Calculated properties

With MACE-MPA-0 (machine-learned potential), we obtain for MgSc3O (Cmmm) a Voigt–Reuss–Hill shear modulus of 47.04 GPa, an E_VRH of 119.3 GPa, a Poisson's ratio (Hill) of 0.268, a longitudinal wave velocity of the polycrystalline aggregate of 6.875 km s⁻¹, a speed of sound (shear waves, polycrystal) of 3.870 km s⁻¹ and an elastic Debye temperature θD of 484.5 K.

Calculations on B11 TiAg with EAM (force field) yield a Voigt–Reuss–Hill shear modulus of 29.57 GPa, an E_VRH of 80.32 GPa, an elastic constant C11 of 148.7 GPa, an elastic constant C12 of 49.44 GPa, an elastic constant C13 of 84.29 GPa and an elastic constant C33 of 114.3 GPa.

With PET-OMat-S (machine-learned potential), we obtain for orthorhombic Ta4ReWTiMn (Pmm2) a Voigt–Reuss–Hill shear modulus of 84.79 GPa, an E_VRH of 224.7 GPa, a Poisson's ratio (Hill) of 0.325, a longitudinal wave velocity of the polycrystalline aggregate of 4.641 km s⁻¹, a speed of sound (shear waves, polycrystal) of 2.364 km s⁻¹ and an elastic Debye temperature θD of 310.6 K.

Calculations on rhombohedral magnesium tin oxide Mg7SnO8 (R-3m) with MACE-MPA-0 (machine-learned potential) yield a Voigt–Reuss–Hill shear modulus of 61.97 GPa, an E_VRH of 162.2 GPa, an elastic constant C11 of 270.9 GPa, an elastic constant C12 of 86.53 GPa, an elastic constant C13 of 64.19 GPa and an elastic constant C33 of 300.7 GPa.